Computed values

| Formula | Symmetry | Case | Functional | Remark | Result |
|---|---|---|---|---|---|
| BiSbTe3 | P2/m, no. 10 | n-type carriers | r²SCAN with spin–orbit coupling | The undoped crystal's own electrons and holes change the coefficient by 10 μV/K or more up to 10¹⁹ per cm³ at 300 K, up to 10¹⁹ at 600 K and up to 10²⁰ at 900 K, and the second set's often at heavier doping and lower temperature too. Those values, of which some even have their sign reversed, hang on the gap, and on giving electrons and holes the same relaxation time. r2SCAN usually makes a gap too narrow. HSE06 gives these bands a gap of 0.12 eV | peak relaxation-time-normalized power factor at 300 K with S at least 100 μV K⁻¹ in absolute value 6.5 ×10¹⁰ W/(m K² s) |
| BaIrSn5 | P4/mmm, no. 123 | - | DFT-r2SCAN | - | electric field gradient Vzz at Ir 3.01 ×10²¹ V/m²; iridium electric field gradient (EFG) asymmetry parameter 0.00; Ir quadrupolar coupling constant CQ (absolute value) 59.4 MHz; highest pure quadrupole resonance frequency of iridium 29.7 MHz |
| MgTaRhIr | I-4m2, no. 119 | - | DFT-r2SCAN | - | electric field gradient Vzz at Ta -2.71 ×10²¹ V/m² |
| rock-salt SrO | Fm-3m | Fe on Sr's site | r²SCAN with HSE06 band edges | - | E_ZPL (hole capture, initial charge 0) 2.43 eV; lattice relaxation energy for hole capture by the 0 charge state 1.08 eV; mean energy of the phonons coupled to hole capture by a centre of charge 0 44 meV; lower bound to the Huang-Rhys S factor for hole capture at a centre in charge state 0 24.4; classical activation energy for non-radiative capture of a hole by the defect with charge 0 0.42 eV; vertical emission energy for radiative hole capture by the 0 state 1.35 eV |
| melt-quenched amorphous In–Ga–Zn–O (14.3 at.% In, 14.3 at.% Ga, 14.3 at.% Zn and 57.1 at.% O) | - | Mo_In center, mean over sites | DFT-HSE06 | this method missed its lab check; a learned potential made the glass | vertical charge transition level above the VBM, charge +2 to +3 0.57 eV; unrelaxed charge transition level, energy below E_CBM, +2 → +3 in the +2 geometry 2.12 eV; vertical charge transition level above the VBM, charge +1 to +2 1.21 eV; unrelaxed charge transition level, energy below E_CBM, +1 → +2 in the +1 geometry 1.48 eV; vertical charge transition level above the VBM, charge 0 to +1 1.95 eV; unrelaxed charge transition level, energy below E_CBM, 0 → +1 in the 0 geometry 0.74 eV |
| Li3SbO4 | P2/c, no. 13 | W_Sb center | DD-RSH-CAM | - | (+/0) CTL below the CBM 2.02 eV; (0/-) CTL below the CBM 0.48 eV |
| α-Bi2Ti4O11 | - | Al_Ti center, site 8f at 0.15 0.26 0.02, in the growth that favours it most | r²SCAN with HSE06 band edges | - | formation energy (EF = Eg/2) 0.45 eV |
| Na2PbUSe4 | P2/m | - | r²SCAN+rVV10 | - | formation energy relative to the convex hull 15 meV atom⁻¹ |
| NbAs2(20-1) deposited on Pd2Si(10-10) | - | - | r²SCAN+rVV10 | - | work of separation per unit area 2.17 J m-2; minimum interfacial distance 2.43 Å; V_CPD 0.43 eV |
| monoclinic HfO2 | - | Ba_Hf–C_O pair | DFT-r2SCAN | - | minimum energy found with respect to the nearest pair for charge -4 and defect–defect distance 4.6 Å -0.86 eV; minimum energy found with respect to the nearest pair for charge -4 and defect–defect distance 4.92 Å -1.19 eV |
| Ni3PtZn4 | Pmmm, no. 47 | - | DFT-r2SCAN | - | electric field gradient Vzz at Pt 15.3 ×10²¹ V/m²; platinum electric field gradient (EFG) asymmetry parameter 0.01 |
| In3PO4 | P6_3, no. 173 | Mg_In center | DFT-HSE06 | - | (+/0) CTL above the VBM 0.71 eV; (+/0) CTL below the CBM 0.48 eV; (0/-) CTL above the VBM 0.78 eV; (0/-) CTL below the CBM 0.40 eV |